Simulation summary

Within r2SCAN + transition-state theory with a kT/h prefactor, a Ge dangling bond back-bonded to three Ge atoms near the GeO₂/Ge(111) interface (1.0 Å into the Ge from interface 1, total charge 0, reaction: Ge• + H2 → Ge-H + H) (remark: one path at one site in one model; the released atom ends up bonded, not free; may include a change elsewhere in the stack; the reactants have a lower arrangement; not checked against measurements) is found to have a lg(kf/s⁻¹), ZPE-corrected, at 125 °C of 2.1 and a lg(kf/s⁻¹), ZPE-corrected, at 400 °C of 6.8.
Within ωB97M-V//r2SCAN+rVV10, MoCl₅ on β-Ga₂O₃(010) with a fluorinated surface of 2.9 terminal and 8.7 bridging F per nm² (coverage 0.73 per nm², reacted: split into MoFCl4 (with F from the surface, on F and Ga) and Cl (on Ga), 1 Mo-Cl bond opened) (remark: not checked against measurements; the surface is metastable, as it has a lower form; other products may be lower) is found to have a ΔE_ads, reactive, from the gas phase (exothermic < 0) of -2.15 eV.
Within r2SCAN molecular dynamics, the recoil ejection of F from the surface of initially bare Ge(100), with buckled dimers (p(2×2)), then modified (added F: 12.5 per nm²) (kick along the outward normal to the F atom, which has 1 F-Ge bond to the surface and is outermost, 1.28 nm² cell at 0 K, one trajectory after a recoil of 5.395 eV) is found to have a backward pull on the F atom 7.74 fs into the trajectory of 3.99 eV/Å, a backward pull on the F atom 17.82 fs into the trajectory of 2.74 eV/Å, a backward pull on the F atom 31.9 fs into the trajectory of 1.09 eV/Å, a backward pull on the F atom 47.17 fs into the trajectory of 0.46 eV/Å and a backward pull on the F atom 70.05 fs into the trajectory of 0.14 eV/Å.
The close-packed B-type step (triangular microfacet) on the Ti-terminated (111) surface of cubic TiN (Fm3̄m, cubic) (no reconstruction, monolayer-high) was studied in RPBE on rescaled PBEsol geometries (remark: the same calculation in r2SCAN+rVV10 missed its lab check; the unreconstructed terrace may be unstable against steps), where its isolated-step energy per unit length (extrapolated from terrace widths of 6.0 to 13.8 Å) equals -186.6 meV/Å.
the gas-phase protolysis Ni(CH2CHCH2)Cp + CH3CH2OH → Ni(CH2CHCH2)(CH3CH2O) + CpH was studied in ωB97M-V//ωB97X-D3(BJ) (remark: this method missed its lab check on transition metals' reaction enthalpies), where its ΔH_rxn at 298 K equals 131.9 kJ/mol, its reaction Gibbs free energy (T = 100 °C, p = 1 bar) equals 126.5 kJ/mol, its reaction Gibbs free energy (T = 200 °C, p = 1 bar) equals 125.7 kJ/mol, its reaction Gibbs free energy (T = 300 °C, p = 1 bar) equals 125.1 kJ/mol and its reaction Gibbs free energy (T = 400 °C, p = 1 bar) equals 124.6 kJ/mol.
Within PBE0-D3(BJ)//ωB97X-D3(BJ), the reactant complex of the gas-phase reaction Ru(C2H5)Cp(CO)2 + HOSiH2OSiH2OH → Ru(OSiH2OSiH2OH)Cp(CO)2 + C2H6 (singlet; path: proton relay through the neighboring OH; second reactant: a molecular model of a pair of neighbouring silanols; surface modeled: silica) (remark: not checked against measurements) is found to have a ΔH_298 with respect to the isolated reactants of -30.7 kJ/mol.
wurtzite ZnO with aluminum substituted on 8.33% of cation sites and a compensating cation-vacancy concentration of 4.17% of cation sites (zero stress, one Zn₄₂Al₄O₄₈ SQS supercell, best unconstrained minimum-energy path found for switching 48 f.u.) was studied in DFT-r2SCAN (remark: not checked against measurements), where its polarization switching barrier equals 44.3 meV per formula unit.
antipolar orthorhombic (Pbca) HfO₂ doped with 12.5 cat.% Al, charge-compensated by oxygen vacancies on 3.12% of the O sites (epitaxially strained to the (111) plane of the polar phase at +2% biaxial strain, in its own lowest-energy orientation, single Hf₂₈Al₄O₆₂ SQS) was studied in DFT-PBEsol (remark: not checked against measurements; the monoclinic phase is strongly distorted), where its energy relative to the monoclinic film equals 27.5 meV per formula unit.
Within DFT-HSE06, a C–Zn defect pair (C_{Al}–Zn_{Al}) in α-Al₂O₃ (R3̄c, rhombohedral) (charge +3, spin 3/2, about C3 symmetry, nucleus: Al with 6 O at 1.81 to 1.98 Å, 1.94 Å from the atom with the most spin, mean of 3 alike) (remark: a state with opposed spins is lower; the ground state is unsure; the isotropic part lacks core polarization) is found to have a ²⁷Al Fermi contact coupling A_iso of -6.20 MHz and a ²⁷Al anisotropic hyperfine constant b (A∥ = a + 2b) of 0.50 MHz.
Within rev-vdW-DF2, the reaction TaCp(NH)* + H* → Ta(NH)* + CpH* on N-terminated ε-TaN(10-11) (remark: this method missed its lab check; the saddle has no imaginary mode on a rigid slab; the surface itself rearranges; the saddle is only one stage's, and another may be higher; DFT didn't follow the whole path; the saddle is mainly another motion than the bond's breaking) is found to have a reaction barrier referenced to the separately adsorbed reactants of 3.76 eV.
Substitutional Lu on the Hf site (Lu_{Hf}) in monoclinic HfO₂ (P2₁/c, monoclinic) (charge 0, spin 1/2, about C1 symmetry, nucleus: Lu with 7 O at 2.14 to 2.33 Å, part of the defect, 2.25 Å from the atom with the most spin) was studied in r2SCAN on HSE06 geometries (remark: a lower, rearranged state exists), where its spin density integrated over the atom's Voronoi cell equals 0.009 electrons.
initially bare 4H-SiC(11-20), after adsorbing 22.4 F per nm² (1.07 nm² cell) was studied in r2SCAN+rVV10 (remark: a rebuilt layer, which a real surface needn't reach), where its avg. Bader partial charge, added F on 1 Si equals -0.86 e and its mean length of the F-Si bonds formed by added F with Si coordination number 1 equals 1.578 Å.
Na-substituted ZnSe (F-43m, 3.12% Na occupancy on the Zn site, 6.9×10²⁰ cm⁻³) (periodic dopants in charge state q = 0, undoped lattice parameters from r2SCAN, w/o SOC) was studied in TASK on r2SCAN geometries (remark: not checked against measurements), where its height of the valence-band maximum (VBM) above the Fermi energy equals 0.125 eV and its Fermi level position below the conduction band minimum equals 2.966 eV.
Substitutional Au on the Ti site (Au_{Ti}) in rutile TiO₂ (total magnetization 1 μB (charge 0) and 0 μB (charge -1), defect in a metastable atomic configuration at charges 0 and -1) was studied in DFT-r2SCAN (remark: one charge is never the lowest (negative U); depends on the cell's size; the host also self-traps holes; a lower state was found; such energies were too low in their lab check), where its vertical absorption energy for exciting a valence band electron to the defect at charge 0 equals 1.80 eV.
A Nb–F defect pair (Nb_{Zr}–Fᵢ) in monoclinic ZrO₂ (P2₁/c, monoclinic) (charge -1, spin 1/2, about C1 symmetry, nucleus: Zr with 7 O at 2.06 to 2.24 Å, 3.42 Å from the atom with the most spin) was studied in PBEsol on HSE06 geometries (remark: hardly checked against measurements for such a metal; the isotropic part is numerically unsure by about 3 MHz; the isotropic part lacks core polarization), where its ⁹¹Zr isotropic hyperfine coupling constant equals -9.83 MHz.
Within ωB97M-V//r2SCAN+rVV10, the reaction SiH2(g) → SiH2* (addition to dangling bonds; the Si atom bridges the two sites) at two bonded surface atoms (bare C and bare C) on otherwise H-covered diamond(110) (1.07 nm² cell) (remark: not checked against measurements; a structure isn't fully relaxed; one of the step's bonds has already formed) is found to have an adsorption energy before reaction, E(adsorbed) − E(separated) of -1.97 eV.
a zero-bias MIM junction of FE HfO₂(001) (Pca2_1) with Mo(110) on both sides (8 cation planes thick, bcc Mo strained to fit the film, abrupt single-domain model, polarization counted from cubic fluorite, with 1 O removed for each outermost cation at its top interface, polarized toward the top interface) was studied in r2SCAN+rVV10 (remark: the same calculation in HSE06 missed its lab check), where its EC − EF at the interface that the polarisation points away from equals 1.71 eV, its electron injection barrier at the electrode to which the polarization points equals 0.62 eV, its p-type SBH (polarization away from the interface) equals 3.21 eV and its p-type SBH (polarization into the interface) equals 4.29 eV.
Within optB88-vdW//rev-vdW-DF2, CH4 adsorbed on Si-terminated MnP-type RhSi(011) (axes b < a < c) precovered with 8.8 CH3 per nm² (supercell area of 1.58 nm²) (remark: the same calculation in rev-vdW-DF2 missed its lab check on clean surfaces; the layer rearranges into a lower form than its reference; the search may have missed a lower arrangement of the layer) is found to have an Ead (negative = bound) of -0.18 eV and an adsorption energy relative to that on the clean surface (positive = destabilized) of 0.01 eV.
C in an interstitial position (Cᵢ) in orthorhombic PbZrO₃ was studied in DD-RSH-CAM (remark: this charge state isn't settled), where its distance between C and its nearest neighbor O in the +4 charge state equals 1.26 Å and its distance between C and its nearest neighbor O in the -2 charge state equals 1.43 Å.
gaseous BMe2(NiPr2) (name: (diisopropylamino)dimethylborane) was studied in G0W0@ωB97X-D3(BJ)//ωB97X-D3(BJ) (remark: not checked against measurements), where its negative of the energy of occupied level 19 relative to vacuum, counted from the highest, degenerate levels grouped equals 21.6 eV, its negative of the energy of occupied level 20 relative to vacuum, counted from the highest, degenerate levels grouped equals 22.4 eV, its negative of the energy of occupied level 21 relative to vacuum, counted from the highest, degenerate levels grouped equals 23.6 eV, its negative of the energy of occupied level 22 relative to vacuum, counted from the highest, degenerate levels grouped equals 24.9 eV and its negative of the energy of occupied level 23 relative to vacuum, counted from the highest, degenerate levels grouped equals 27.9 eV.
Within r2SCAN+rVV10 on rev-vdW-DF2 geometries, an ordered monolayer of the thiol C12H10S (R-SH → RS* + H*, R = biphenyl-4-yl, H* on a surface anion) on uncoated wurtzite-phase ZnO (101̄0) (surface density 3.98 molecules per nm², 2 in each cell) (remark: not checked against measurements) is found to have a reaction energy per molecule relative to the uncoated surface and gas-phase molecules (negative = favorable) of -2.73 eV.
Within LAK on r2SCAN geometries, Ga-doped diamond (Fd-3m) with [Ga] = 5.5×10²¹ cm⁻³ (3.12 at.% on C sites) (periodic dopants in charge state q = 0, undoped lattice parameters from r2SCAN, w/o SOC) (remark: not checked against measurements; its carriers are neither clearly free nor bound; the valence band edge is ill-defined) is found to have a mean energy of the Ga p level in the valence band relative to the VBM of -0.40 eV, a bottom of the Ga p level in the valence band (above the valence band edge) of -0.66 eV, a Ga p level top in the VB, measured from the VBM of -0.04 eV, a Ga p-level occupancy in the valence band of 100 % and a share on Ga of the Ga p level in the valence band of 28 %.
Within RPBE on rescaled r2SCAN geometries, a free-standing 0.62 nm diameter [10-10] nanowire of Cu2Al3 (P-3m1) (15 atoms per repeat, as Al9Cu6, 300 K, current along the wire) (remark: not checked against measurements; run without spin, though it may be magnetic) is found to have a Sharvin conductance at a Fermi-level offset of -0.2 eV of 2.90 G₀, a Sharvin conductance at a Fermi-level offset of -0.1 eV of 3.00 G₀, a Sharvin conductance at a Fermi-level offset of +0.1 eV of 1.89 G₀ and a Sharvin conductance at a Fermi-level offset of +0.2 eV of 2.08 G₀.
SiF/Ti₅Si₃(0001), Si/Ti-terminated surface (supercell area of 1.44 nm²) was studied in rev-vdW-DF2 (remark: a forced packing, past saturation; the program warned about an electronic state), where its work function Φ at 15.3 nm⁻² equals 6.85 eV and its Bader net charge per adsorbed species (mean) at 15.3/nm² equals -0.20 e.
Within PBEsol ΔSCF on r2SCAN geometries, a C–Ti defect pair (C_{Si}–Ti_{Si}) in β-Si₃N₄ (charge -2, atom: N with 1 C at 1.41 Å, 1 Si at 1.69 Å and 1 Ti at 1.92 Å, 1.4 Å from the defect) (remark: such values missed their lab check; the ground state's spin is unsure) is found to have a nitrogen 1s core-electron binding energy minus its value at the same site in the defect-free lattice of -1.40 eV and a N 1s core-level shift with respect to the site-averaged pristine bulk value of -1.31 eV.
the reaction Ru(EtCp)2* → Ru(cyclo[C(CH2CH3)CCHCHCH])(EtCp)* + H* on Ru(10-15) precovered with 5.9 NH per nm² (supercell area of 1.69 nm²) was studied in harmonic transition-state theory on optB88-vdW//rev-vdW-DF2 (remark: the same calculation in rev-vdW-DF2 missed its lab check on clean surfaces' barriers; the layer rearranges into a higher form than its reference, and a lower one may exist; an adsorbate's ring lies on the surface, and has nearly left its metal; an adsorbed state may be short-lived; the search may have missed a lower arrangement of the layer; the barrier may be too low, as DFT didn't follow the whole path; may be too fast, as any rise to the separated fragments isn't counted), where its log₁₀ of the forward rate constant kf (s⁻¹) at 200 °C equals 10.4, its log₁₀ of the forward rate constant kf (s⁻¹) at 300 °C equals 10.9 and its log₁₀ of the forward rate constant kf (s⁻¹) at 400 °C equals 11.2.
The reaction Ti-O + H2 → Ti-H + H-O of one molecule with one Ti-O bond in amorphous SrTiO3 (at one 1.79 Å bond picked for a low transition state, with the attacked Ti bonded to 5 O, and the leaving O to 1 Ti and 3 Sr at angles of 108°, 119° and 131° to the bond) was studied in r2SCAN+rVV10 (remark: this method missed its lab check on reaction energies; a learned potential made the glass; other bonds change too; the search is unsure in glasses with a metal; reducing the cations instead may be far more favourable; the attacked bond doesn't fully break), where its ΔE_rxn (vs. free molecule + empty glass, negative = favourable) equals 0.26 eV.
Within DFT-r2SCAN, Co at an Al site of the [11̄0] Σ9 (221) symmetric tilt grain boundary in RuAl with the CsCl structure (solute on the Al site 1.7 Å away from the interface plane, boundary area of 0.80 nm² per solute atom) (remark: not checked against measurements) is found to have an E_seg relative to a substitutional site in bulk RuAl (negative if bound) of -0.07 eV.
Within LAK on r2SCAN geometries, an O atom (bonded to 2 In and 1 Ga; 3.63 Å from the defect) at an O vacancy holding one H (charge +1; as H on metal; the missing O was bonded to 4 In; nearest metals In at 2.0 Å, In at 2.2 Å, In at 2.4 Å, In at 2.6 Å and In at 3.3 Å) in amorphous In-Ga-O with In:Ga = 3:1 (remark: such values missed their lab check; a learned potential made the glass) is found to have a ¹⁷O QCC (C_Q) of 4.29 MHz.
Within r2SCAN+rVV10, the etch step *Ga + *SbH2 + HCl(g) → *Ga-Cl + SbH3(g) (HCl turning SbH2 into SbH3; once the site has reacted with 2 HCl) on (110) face of GaSb with no preadsorbed species (cell area 1.58 nm²) is found to have a ΔZPE for reactant adsorption of 0.03 eV and a zero-point correction ΔE_ZPE to the energy of reaction from isolated reactants to isolated products of -0.01 eV.
Al diffusion via vacancies in hexagonal Pd₂Si (P6̄2m, hexagonal) (replacing palladium, with a palladium-site vacancy as its partner) was studied in PBEsol on r2SCAN geometries (remark: not checked against measurements), where its binding energy of the solute–vacancy pair (positive values mean binding) equals 0.14 eV.
The etch step CCl4(g) → CCl3 (on 2 Ga) + Cl (on 1 Ga), where the CCl3 is held only through its Cl, with no bond from its C to the surface (CCl4 breaking its C-Cl bond) on (101̄0) face of GaN with no preadsorbed species (cell area 0.99 nm²) was studied in rev-vdW-DF2//r2SCAN+rVV10 (remark: not checked against measurements; a far lower form of the product probably exists; the path was followed in a higher electronic state), where its reaction energy ΔEr (product relative to isolated reactants) equals -0.33 eV.